We ran r2SCAN+rVV10 on monoclinic C3H8AgN5S3 (C2/c) and found that its N–H nearest-neighbor distance is 1.01 angstrom, its C–N nearest-neighbor distance is 1.18 angstrom, its C–S nearest-neighbor distance is 1.65 angstrom and its Ag–S nearest-neighbor distance is 2.46 angstrom.
We ran r2SCAN on tetragonal Sc4AgAl3 (I4/mmm) and found that its Sc–Ag nearest-neighbor distance is 2.94 angstrom and its Sc–Al nearest-neighbor distance is 2.94 angstrom.
When CrV2O7 (Pa-3) is calculated with r2SCAN+U, the V–O nearest-neighbor distance is 1.68 angstrom and the Cr–O nearest-neighbor distance is 1.88 angstrom.
When orthorhombic Ba3GeO (Pnma) is calculated with r2SCAN+rVV10, the Ba–O nearest-neighbor distance is 2.72 angstrom and the Ba–Ge nearest-neighbor distance is 3.30 angstrom.
When Rb2CuTe2 (C2/m) is calculated with r2SCAN+rVV10, the Cu–Te nearest-neighbor distance is 2.46 angstrom, the Rb–Cu nearest-neighbor distance is 3.68 angstrom and the Rb–Te nearest-neighbor distance is 3.68 angstrom.
We ran r2SCAN+U on monoclinic LiCu(SO4)(OH) (P2_1/m) and found that its H–O nearest-neighbor distance is 0.97 angstrom, its S–O nearest-neighbor distance is 1.45 angstrom, its Li–O nearest-neighbor distance is 1.87 angstrom and its Cu–O nearest-neighbor distance is 1.91 angstrom.
When hexagonal SrCoOSe (P6_3mc) is calculated with r2SCAN, the Co–O nearest-neighbor distance is 1.84 angstrom, the Sr–O nearest-neighbor distance is 2.43 angstrom and the Co–Se nearest-neighbor distance is 2.46 angstrom.
We ran r2SCAN+U on orthorhombic FePtO4 (Cmmm) and found that its Fe–O nearest-neighbor distance is 1.96 angstrom and its Pt–O nearest-neighbor distance is 1.96 angstrom.
When triclinic C22H22CoN8O6S2 (P-1) is calculated with r2SCAN+rVV10, the N–H nearest-neighbor distance is 1.02 angstrom, the C–H nearest-neighbor distance is 1.08 angstrom, the C–N nearest-neighbor distance is 1.32 angstrom, the first-neighbor distance r(C–C) is 1.37 angstrom, the O–S nearest-neighbor distance is 1.46 angstrom and the Co–N nearest-neighbor distance is 2.10 angstrom.
When rhombohedral ordered Sr0.75Ca0.25Br2 (R-3m) is calculated with r2SCAN+rVV10, the Ca–Br nearest-neighbor distance is 2.93 angstrom and the Sr–Br nearest-neighbor distance is 3.02 angstrom.
We ran r2SCAN on tetragonal Mg5AgAu4 (P4/mmm) and found that its Mg–Au nearest-neighbor distance is 2.81 angstrom and its Mg–Ag nearest-neighbor distance is 2.87 angstrom.
When monoclinic Na2AcOsO6 (P2_1/c) is calculated with r2SCAN, the Os–O nearest-neighbor distance is 1.88 angstrom, the Na–O nearest-neighbor distance is 2.32 angstrom and the Ac–O nearest-neighbor distance is 2.41 angstrom.